* triclinic B12H9Mg (P1): r2SCAN meta-GGA B_0 27 GPa
* Cu5FeRh6O13 (P3m1): r2SCAN+U B_0 190 GPa
* tetragonal AlO4P (I4/m): r2SCAN meta-GGA B_0 75 GPa [observed: AlO4P (berlinite, P3121): bulk modulus = 36 GPa (single crystal, isothermal, pressure derivative assumed 4, static compression)]
* monoclinic FeO (C2/c): r2SCAN+U B_0 152 GPa [observed: FeO (wüstite, Fm-3m): bulk modulus = 153 GPa (298 K, isothermal, K' fixed at 4)]